Computed values

1. bare wurtzite ZnO(10-10), C atom (in C2H3O2; bonded to 2 O and C) of reacted acetic acid (split into C2H3O2 (on Zn) and H (on O)), coverage 0.75 per nm²: r2SCAN ΔSCF on r2SCAN+rVV10 geometries (remark: other products may be lower; less sure, as electrons probably drifted into a level that the hole pulls down) core-level C 1s binding energy (from the vacuum level of the adsorbate-free surface, calibrated to one measured line) 293.57 eV
2. bare β-Ga2O3(010), C atom (bonded to 3 H and C; C-C 1.52 Å) of intact adsorbed acetylacetone (enol), coverage 0.73 per nm²: HSE06 ΔSCF on r2SCAN+rVV10 geometries (remark: its lab check passed, but had no case like this; the surface is metastable, as it has a lower form; at best metastable, as a reacted form is lower; a bond of the surface opens) core-level C 1s binding energy (from the vacuum level of the adsorbate-free surface, calibrated to one measured line) 289.96 eV
3. Si(100)-(2×1) slab with one OH at the same end of every dimer in a row and one H at the opposite end, C atom (in a molecule with no bond to the surface; bonded to 3 H and C) of intact adsorbed HexSH, surface concentration Γ = 0.85 nm⁻²: HSE06 ΔSCF on r2SCAN+rVV10 geometries (remark: its lab check passed, but had no case like this; the surface is metastable, as it has a lower form) core-level C 1s binding energy (from the vacuum level of the adsorbate-free surface, calibrated to one measured line) 289.24 eV
4. hydroxylated α-cristobalite SiO2(101) (single silanols, 4.9 OH/nm²), C atom (in C12H31GaN3; bonded to 3 H and C; C-C 1.51 Å) of reacted Ga(NEt2)3 (turned into C12H31GaN3 (with H from the slab, on O)), surface concentration Γ = 0.61 nm⁻²: PBEsol ΔSCF on r2SCAN+rVV10 geometries (remark: its lab check passed, but had no case like this; other products may be lower) core-level C 1s binding energy (from the vacuum level of the adsorbate-free surface, calibrated to one measured line) 291.10 eV
5. clean Ru(0001), C atom (bonded to N and 3 C; C-N 1.50 Å, C-C 1.52 to 1.53 Å) of intact adsorbed Mo(NtBu)2(NMe2)2, surface concentration Γ = 0.63 nm⁻²: RPBE ΔSCF on r2SCAN+rVV10 geometries (remark: its lab check passed, but had no case like this; partly dissociated, with a bond stretched by over 18%) core-level C 1s binding energy (from the Fermi level, calibrated to one measured line) 285.62 eV
6. pristine β-Si3N4(0001), C atom (bonded to H, N and 2 C; one of 2 alike) of intact adsorbed SiH3(NiPr2), surface concentration Γ = 0.67 nm⁻²: PBEsol ΔSCF on r2SCAN+rVV10 geometries (remark: its lab check passed, but had no case like this; the surface is metastable, as it has a lower form; at best metastable, as a reacted form is lower) core-level C 1s binding energy (from the vacuum level of the adsorbate-free surface, calibrated to one measured line) 292.24 eV
7. clean GaN(10-10) slab, C atom (bonded to H, 2 C and Co; one of 5 alike) of intact adsorbed CoCp(CO)2, surface concentration Γ = 1.01 nm⁻²: r2SCAN ΔSCF on r2SCAN+rVV10 geometries (remark: its lab check passed, but had no case like this) core-level C 1s binding energy (from the vacuum level of the adsorbate-free surface, calibrated to one measured line) 290.13 eV
8. hydroxylated m-HfO2(001) at a bridging OH coverage of 7.6 nm⁻², C atom (in CH3AlCl; bonded to 3 H and Al) of the adsorbed product of the step O-H* + AlMe2Cl → O-AlMeCl* + CH4, surface concentration Γ = 0.95 nm⁻²: HSE06 ΔSCF on r2SCAN+rVV10 geometries (remark: its lab check passed, but had no case like this; the product may have lower forms) core-level C 1s binding energy (from the vacuum level of the adsorbate-free surface, calibrated to one measured line) 288.13 eV
9. bare Cu(111), C atom (bonded to 3 H and N; one of 4 alike) of intact adsorbed Zr(NEtMe)4, coverage 0.67 per nm²: r2SCAN ΔSCF on r2SCAN+rVV10 geometries (remark: its lab check passed, but had no case like this) core-level C 1s binding energy (from the Fermi level, calibrated to one measured line) 285.31 eV
10. hydroxylated α-Al2O3(0001) (15.3 bridging OH/nm²), C atom (in a molecule with no bond to the surface; bonded to 3 H and N; one of 2 alike) of intact adsorbed SiMe3(NMe2), surface concentration Γ = 0.73 nm⁻²: HSE06 ΔSCF on r2SCAN+rVV10 geometries (remark: its lab check passed, but had no case like this) core-level C 1s binding energy (from the vacuum level of the adsorbate-free surface, calibrated to one measured line) 290.43 eV
11. clean Mo(110), C atom (bonded to 3 H and O; one of 4 alike) of intact adsorbed Ti(OMe)4, surface concentration Γ = 0.89 nm⁻²: r2SCAN ΔSCF on r2SCAN+rVV10 geometries (remark: its lab check passed, but had no case like this) core-level C 1s binding energy (from the Fermi level, calibrated to one measured line) 286.27 eV
12. pristine rutile TiO2(110), C atom (in C2H6Al; bonded to 3 H and Al; C-Al 1.95 Å) of the adsorbed product of the step AlMe3 → AlMe2* + Me*, surface concentration Γ = 0.87 nm⁻²: r2SCAN ΔSCF on r2SCAN+rVV10 geometries (remark: its lab check passed, but had no case like this; the product may have lower forms) core-level C 1s binding energy (from the vacuum level of the adsorbate-free surface, calibrated to one measured line) 288.42 eV